Calculated properties

Q: What does r²SCAN+rVV10 give for a polar orthorhombic Hf₀.₅Zr₀.₅O₂(111) thin film (space group Pca2_1) with rhodium (111) top and bottom electrodes shorted together (6 cation planes thick, ordered alloy, fcc Rh strained to fit the film, abrupt single-domain model, polarization counted from cubic fluorite, with 1/2 O removed and 1/2 F added for each outermost cation at its top interface, polarized toward the top interface) (remark: not checked against measurements)?
A: The out-of-plane polarization in the film's middle as a share of the bulk's is 100 %.

Task: estimate the r²SCAN+rVV10 result for a short-circuited CoSi₂(001)/Hf₀.₅Zr₀.₅O₂(001)/CoSi₂(001) capacitor with a ferroelectric Pca2_1 film and Si-terminated electrodes (8 cation planes thick, ordered alloy, fluorite-type CoSi2 strained to fit the film, abrupt single-domain model, polarization counted from cubic fluorite, with 1/2 O added and 1/2 H added for each outermost cation at its top interface, polarized toward the top interface) (remark: not checked against measurements; the electrode is strained by up to 5.1%; an electrode reconstructed).
Answer: out-of-plane polarization in the film's middle as a share of the bulk's 82 %